{"formula": "4H-carborundum", "case": "Sc-F pair (Sc_Si–F_i), 4H polytype, charge +1, spin 1/2, on the quasi-cubic site of Si, about Cs symmetry, nucleus: Si with 4 C at 1.87 to 1.89 Å, 1.87 Å from the atom with the most spin, mean of 2 alike", "xc": "r²SCAN on HSE06 geometries", "remark": "the isotropic part lacks core polarization", "A_iso(²⁹Si) [MHz]": 23.7, "anisotropic ²⁹Si hyperfine constant b (A∥ = a + 2b) [MHz]": -0.54}